First-principles data

rMS-RPBEl gives PdHF6 in C2/m a density of states within about 0.2 eV of the Fermi level of 0.639 states/eV per atom.
r2SCAN gives BeNa2GeO4 in I-4 (lattice fixed to that of BeAg2GeO4) a mean distance to the nearest neighbour of 1.857 Å and a mean distance from the Na site to its 4 nearest neighbours of 2.360 Å.
AM05 predicts that B2 titanium aluminide in Pm-3m has an energy of formation of -0.28 eV/atom. When TiAl (P4/mmm) is measured, the formation enthalpy is -75 kJ/mol (298 K).
MACE-MPA-0 (machine-learned potential) gives MoIrAu in P2_1/m a bulk modulus of 253 GPa.
SevenNet-0 (machine-learned potential) gives MnNi6In in P4/mmm a volume of 12.0 Å³/atom.
r2SCAN gives beta-BBO (BBO) a lowest optical phonon at the zone centre (negative if imaginary) of 54.88 cm⁻¹, a mean electronic relative permittivity of 2.691, a long-wavelength refractive index (mean over directions) of 1.640 and a birefringence (extraordinary less ordinary index) of -0.117. When it is measured, the refractive index is 1.66 (β, single crystal) and the size of the birefringence is 0.11 (β).
WC predicts that Pd7PbP2 in I4/mmm (+1.2% biaxial strain in the (001) plane) (remark: doubtful) has a density of states within about 0.2 eV of the Fermi level of 0.459 states/eV per atom.
PET-MAD-S 1.6 (machine-learned potential) gives MoRu4Al3 in Cmmm (Cmmm atomic arrangement with 33% mixed pairs) an energy relative to the I4/mmm order of 25.15 meV/atom.